Calculated properties

With DFT (r2SCAN), we obtain for the Y2PdSi2 (20-1) surface [C2/m] (outermost layer Y, subsurface Si, Y and Si) a vacuum work function of 2.97 eV.
With RPA+ on HSE06's orbitals, we obtain for rubidium vacancy migration in rocksalt rubidium bromide (charge state -1) a migration barrier for a nearest-neighbor hop of 4.90 Å of 0.67 eV.
Calculations on Sn_Cu in kesterite Cu2BeSnSe4 (site 2c at 0 0.5 0.25) with hybrid DFT (HSE06) (remark: further charges may be stable) yield a (2+/3+) level relative to the valence band maximum of 0.08 eV, a (2+/3+) level's depth below the conduction band minimum of 1.11 eV, a (+/2+) level relative to the valence band maximum of 0.27 eV, a (+/2+) level's depth below the conduction band minimum of 0.92 eV, a (0/+) level relative to the valence band maximum of 1.19 eV and a (0/+) level's depth below the conduction band minimum of 0.01 eV.
Calculations on Sb vacancy in Sr3Ga3SbSi2O14 [P321] (in the growth that favours it most) with r2SCAN with HSE06 band edges yield a formation energy in the +1 charge state with the Fermi level at the valence band maximum of 5.78 eV, a formation energy in the 0 charge state with the Fermi level at the valence band maximum of 7.47 eV, a formation energy in the -1 charge state with the Fermi level at the valence band maximum of 9.47 eV, a formation energy in the -2 charge state with the Fermi level at the valence band maximum of 12.21 eV, a formation energy in the -4 charge state with the Fermi level at the valence band maximum of 18.31 eV and a formation energy in the -5 charge state with the Fermi level at the valence band maximum of 22.28 eV.
With r2SCAN with HSE06 band edges, we obtain for N_P in Cu2P7 [C2/m] (site 8j at 0.12 0.34 0.17) a number of unpaired electrons per defect of charge 0 of 0.00 and a number of unpaired electrons per defect of charge -1 of 1.
With r2SCAN+rVV10 with HSE06 band edges, we obtain for P_Si in Tb2SiCl2 [P-3m1] (remark: Its formation energy is below zero at every Fermi level, so either the crystal takes up this defect in bulk, or a competing phase that would limit it isn't listed; 4f levels left out) a (0/+) level relative to the valence band maximum of 0.18 eV and a (0/+) level's depth below the conduction band minimum of 0.01 eV.
With r2SCAN with HSE06 band edges, we obtain for F_O in La4Si2O7Se3 [I4_1/amd] (site 32i at 0.12 0.11 0.04, in the growth that favours it most) a formation energy in the +1 charge state with the Fermi level at the valence band maximum of -0.60 eV, a formation energy in the 0 charge state with the Fermi level at the valence band maximum of 2.37 eV and a formation energy in the -1 charge state with the Fermi level at the valence band maximum of 4.53 eV.
With r2SCAN with HSE06 band edges, we obtain for Cu_Zr in Cu4Zr7S16 [R3m] (site 9b at 0.17 0.83 0.89) (remark: further charges may be stable) a number of unpaired electrons per defect of charge -1 of 2 and a number of unpaired electrons per defect of charge -2 of 1.
With hybrid DFT (HSE06), we obtain for the InAlP2 (100) surface [P-4m2] (outermost layer AlP, subsurface InP, from the bulk band edges) an electron affinity (EA) of 3.65 eV.
With r2SCAN+U, we obtain for the Y3VO5(OH)3 (001) surface [P2_1/m] (outermost layer 2 O, subsurface 3 H, from the bulk band edges) an electron affinity (EA) of 1.84 eV.
With DFT (r2SCAN), we obtain for the ε-tricopper antimonide (001) surface (outermost layer Sb, subsurface Cu) a displacement of surface antimony atoms away from the middle of the slab of 0.01 Å.
With DFT (r2SCAN), we obtain for a neutral F vacancy in alpha-AlF3 [R-3c] (F-rich) a defect formation enthalpy ΔHf of 7.28 eV.
Calculations on La_Ca in CaIn2O4 (calcium indate) [Fd-3m] (in the growth that favours it most) with r2SCAN with HSE06 band edges (remark: further charges may be stable) yield a defect formation energy at mid-gap of -0.88 eV.
Calculations on Cu on Sr's site in SrCu2GeS4 [P3221] with r2SCAN with HSE06 band edges (remark: further charges may be stable) yield a number of unpaired electrons per defect of charge 0 of 1, a number of unpaired electrons per defect of charge -1 of 0.00 and a number of unpaired electrons per defect of charge -3 of 0.00.
Calculations on the CdZn3Se4 (100) surface [P-43m] (outermost layer half a plane of Zn, subsurface 2 Se, from the bulk band edges) with DFT (r2SCAN) yield an electron affinity (EA) of 4.10 eV.
With DFT (r2SCAN), we obtain for the Y7Au2Te2 (011) surface [Imm2] (outermost layer Y, subsurface Y and Te) a mean specific surface energy of 0.77 J/m^2 and a mean direction-averaged surface stress (tensile positive) of 0.8 N/m.